DFT results

formula; symmetry; case; method; remark; ΔE_f [eV per atom]; measured
Sn4C3Ge; R3m; -; rev-vdW-DF2; -; 0.75; -
GeSi₄C₇; P6̄, #174; -; PET-MAD-S 1.6+D3(BJ) (machine-learned potential); doubtful: it relaxed to a cell whose proportions differ from the given one's by over 8%; 0.39; -
Na2VO3; Cmc21; -; r2SCAN meta-GGA; -; -2.35; -
copper scandium oxide; P4/mmm, #123; -; AM05; -; -1.88; -
EuPtAlGe2; Imm2; -; MACE-MPA-0 (machine-learned potential); -; -0.76; -
Pb₅TiV₄O₁₅; Cmm2, #35; -; PBE+U; -; -2.24; -
ScVMo₂; P2/m, #10; -; optB88-vdW; doubtful: it includes the strain energy of another functional's geometry; 0.10; -
Cu₂Zn₃O₅; R3m, #160; -; DFT (PBE); -; -0.98; -
Hg4CdSeTe4; R3m; -; LDA+SOC; doubtful: it includes the strain energy of another functional's geometry; -0.19; -
HfTi₂NbN₄; P2/m, #10; -; r2SCAN meta-GGA; doubtful: it includes the strain energy of another functional's geometry; -1.77; -
Co₂OSeI₂; P4mm, #99; -; DFT (PBE); -; -0.28; -
Sr₂Fe₂O₅; P4/mmm, #123; spins ferromagnetic; DFT (PBE); -; -2.04; Sr2Fe2O5 (Ima2): formation enthalpy -509.6 kcal/mol, or -2.455 eV/atom (298 K)
La₂FeAl₈; P4/mmm, #123; -; DFT (PBE); -; -0.31; -
EuNi₂Ge₃; I4/mmm, #139; -; PBE+U; -; -0.42; -
SrZrAs₂; R3̄m, #166; -; PET-MAD-S 1.6 (machine-learned potential); -; -1.39; -
RhPt₂Te₆; C2/m, #12; -; DFT (PBE); -; -0.42; -
SbTe₄; P4/mcc, #124; -; PET-OMAD-S (machine-learned potential); -; 0.04; -
Ta₄Mn₂B; Fd3̄m, #227; -; DFT (PBE); -; -0.23; -
GeBi₃InTe₇; P3m1, #156; -; r2SCAN meta-GGA; doubtful: it includes the strain energy of another functional's geometry; -0.23; -
Mg2SnSiN4; I-4; -; PET-OMat-S+D3(BJ) (machine-learned potential); -; -0.90; -
MgOsP2; R3m; -; SevenNet-l3i5 (machine-learned potential); -; -0.09; -
Ba2TaSnO6; P4/mmm; -; r2SCAN meta-GGA; doubtful: it includes the strain energy of another functional's geometry; -2.82; -
TaNbO5; I4mm; -; DFT (PBE); -; -2.68; -
In6GeS; P-6m2; -; DFT (PBE); -; 0.07; -